ordered TiS<sub>0.5</sub>Se<sub>0.75</sub>Te<sub>0.75</sub> (#156)
functional: rVV10
E<sub>form</sub>: -0.87 eV atom⁻¹

HgGaS2Cl (P2/m)
functional: MACE-MPA-0 (machine-learned potential)
E<sub>form</sub>: -0.38 eV atom⁻¹

Mn6Pt5Ni (Pmmm)
functional: PBE
remark: doubtful
E<sub>form</sub>: -0.29 eV atom⁻¹

Al<sub>5</sub>BN<sub>6</sub> (#156)
functional: PBEsol
E<sub>form</sub>: -1.32 eV atom⁻¹

palladium silicide (PdSi<sub>4</sub>) (#68)
functional: PET-OMAD-S (machine-learned potential)
E<sub>form</sub>: -0.11 eV atom⁻¹

ordered Hf<sub>0.5</sub>Zr<sub>0.5</sub>C (#227)
functional: PET-MAD-S 1.6 (machine-learned potential)
E<sub>form</sub>: -1.09 eV atom⁻¹

In<sub>2</sub>AlAsSb<sub>2</sub> (#119)
functional: WC
E<sub>form</sub>: -0.13 eV atom⁻¹

PbZrO3 (Amm2)
functional: TPSS
remark: doubtful: it includes the strain energy of another functional's geometry
E<sub>form</sub>: -2.56 eV atom⁻¹

BiSbS<sub>3</sub> (#5)
functional: PET-MAD-S 1.6 (machine-learned potential)
remark: doubtful: it relaxed to a cell whose proportions differ from the given one's by over 8%
E<sub>form</sub>: -0.32 eV atom⁻¹

Sb<sub>3</sub>B<sub>5</sub>N<sub>8</sub> (#156)
functional: PET-OMat-S (machine-learned potential)
remark: doubtful: it includes the strain energy of another functional's geometry
E<sub>form</sub>: 0.17 eV atom⁻¹

zirconium vanadium chromium nitride (Zr<sub>4</sub>VCr<sub>2</sub>N<sub>7</sub>) (#12)
functional: MACE-MPA-0 (machine-learned potential)
E<sub>form</sub>: -1.21 eV atom⁻¹

ordered Zn<sub>0.2</sub>Hg<sub>0.8</sub>S (#119)
functional: PBEsol
E<sub>form</sub>: -0.31 eV atom⁻¹

platinum cobalt silicide (PtCoSi<sub>2</sub>) (#11)
functional: PBE
E<sub>form</sub>: -0.65 eV atom⁻¹

CoTiO2Br2, sheet
functional: RPBE
remark: doubtful: it includes the strain energy of another functional's geometry
E<sub>form</sub>: -1.44 eV atom⁻¹

TiMoGe4 (P2/c)
functional: MACE-MPA-0 (machine-learned potential)
E<sub>form</sub>: -0.28 eV atom⁻¹

niobium vanadium tungsten sulfide (NbVWS<sub>8</sub>) (#8)
functional: PBEsol
E<sub>form</sub>: -0.41 eV atom⁻¹

Lu-Sn compound Lu<sub>5</sub>Sn<sub>3</sub> (#193)
functional: PET-OMat-S (machine-learned potential)
E<sub>form</sub>: -0.68 eV atom⁻¹

Ag-Cu-Co compound AgCu<sub>2</sub>Co<sub>2</sub> (#160)
functional: vdW-DF-cx
remark: doubtful: it includes the strain energy of another functional's geometry
E<sub>form</sub>: 0.29 eV atom⁻¹

Ti<sub>3</sub>S<sub>4</sub>Se<sub>2</sub> (#164)
functional: rVV10
E<sub>form</sub>: -1.33 eV atom⁻¹

HfGeSi4Sb8 (I-4)
functional: MACE-MPA-0 (machine-learned potential)
E<sub>form</sub>: 0.26 eV atom⁻¹

Eu-Ag-In compound EuAg<sub>5</sub>In (#62)
functional: PBE+U
E<sub>form</sub>: -0.20 eV atom⁻¹

Cu<sub>2</sub>PbPAs (#99)
functional: PET-OMat-S (machine-learned potential)
E<sub>form</sub>: 0.08 eV atom⁻¹

OsCrO4 (C2/m)
functional: PBE+U
E<sub>form</sub>: -1.81 eV atom⁻¹

ordered Hf<sub>0.25</sub>Zr<sub>0.75</sub>O<sub>2</sub> (#12)
functional: PBE
E<sub>form</sub>: -3.45 eV atom⁻¹

ordered Cd<sub>0.5</sub>Zn<sub>0.5</sub>SnO<sub>3</sub> (#146)
functional: LDA
E<sub>form</sub>: -1.81 eV atom⁻¹

nickelskutterudite (NiAs3) (Im-3)
functional: r2SCAN
remark: doubtful: it includes the strain energy of another functional's geometry
E<sub>form</sub>: -0.20 eV atom⁻¹

ordered W<sub>0.75</sub>Mo<sub>0.25</sub> (#223)
functional: MACE-MPA-0 (machine-learned potential)
E<sub>form</sub>: 0.16 eV atom⁻¹

ZrSi<sub>7</sub>C<sub>8</sub> (#6)
functional: PET-OMAD-S (machine-learned potential)
E<sub>form</sub>: -0.14 eV atom⁻¹

ScSbO4 (I41/amd)
functional: LDA
E<sub>form</sub>: -2.25 eV atom⁻¹

Ge2SeTe (R-3m)
functional: PBE
E<sub>form</sub>: -0.17 eV atom⁻¹

ThRu2Si2 (I4/mmm)
functional: PET-OMat-S (machine-learned potential)
E<sub>form</sub>: -0.93 eV atom⁻¹

Mg6GaSn (P4/mmm)
functional: LDA
E<sub>form</sub>: -0.08 eV atom⁻¹